ordered HfVS₂Te₁.₅Se₀.₅, nanosheet by SevenNet-l3i5 (machine-learned potential) -> mixing enthalpy ΔH_mix with respect to HfVS₂Te₂ and HfVS₂Se₂ in the same 2D structure -5.463 meV per atom